{"compound": "Ni14RuGa", "space_group": "Amm2", "method": "DFT (r2SCAN)", "plasma frequency [eV]": 3.86, "rms Fermi velocity ⟨v_F²⟩^(1/2) [×10⁵ m/s]": 2.34, "product of electrical resistivity ρ and carrier mean free path λ [×10⁻¹⁶ Ω m²]": 9.85, "minimum plasma energy ħω_p [eV]": 3.37, "plasma frequency along the direction where it is highest [eV]": 4.38, "ρλ product along the best axis [×10⁻¹⁶ Ω m²]": 8.40}